First-principles data

According to r²SCAN, Cl_O in a-InGaZnO₄ (cooling rate 270 K/ps) (nearest neighbors of the original O atom: Ga (1.87 Å), Zn (2.03 Å), Zn (2.05 Å), In (2.26 Å)) (remark: a learned potential made the glass; not checked against measurements; one site in one model; includes a lasting rearrangement of the glass) has a Fermi level, counted upwards from the conduction band minimum, at which the ion takes two electrons and parts into a neutral O vacancy and a distant ion (charge +1) of 1.15 eV.